argutite (GeO2), substitutional Rh impurity at the Ge site (RhGe), charge -1, atom: Ge with 6 O at 1.84 to 1.92 Å, 2.9 Å from the defect; HSE06 ΔSCF on r2SCAN geometries (remark: such values missed their lab check); Ge 2p XPS chemical shift relative to the defect-free host: -0.59 eV
2H-AlN, Ge-Sc pair (GeAl–ScAl), charge +1, atom: Ge with 4 N at 1.85 to 1.89 Å, part of the defect; r2SCAN ΔSCF (remark: such values missed their lab check); Ge 2p core-level binding energy shift relative to substitutional Ge on the Al site in charge state +1: -0.07 eV; initial-state contribution to the Ge 2p core-level shift relative to substitutional Ge on the Al site in charge state +1: -0.05 eV; final-state contribution to the Ge 2p core-level shift relative to Ge on the Al site in charge state +1: -0.02 eV
fully strained Si0.5Ge0.5 on Si(001), Ge atom (bonded to 4 Si at 2.38 to 2.40 Å; 2.6 Å from the defect's centre; 7.7 Å into the Si0.5Ge0.5 from the other interface) at interstitial H (charge -1; 7.5 Å into the Si0.5Ge0.5 from the interface) in a stack; HSE06 ΔSCF (remark: atoms' shifts narrowly missed their lab check; one small model of the interface); Ge 2p CLS vs. the mean BE in the defect-free Si0.5Ge0.5 interior: -0.34 eV
cubic Y2O3 [Ia-3], Ge-H pair (Ge_Y–H_i), charge +2, on the Y site with 6 O at 2.25 to 2.33 Å, atom: Ge with 4 O at 1.80 to 1.83 Å, part of the defect; HSE06 ΔSCF on r2SCAN geometries (remark: such values missed their lab check); Ge 2p core-level binding energy shift relative to substitutional Ge on the Y site in charge state +1: 0.29 eV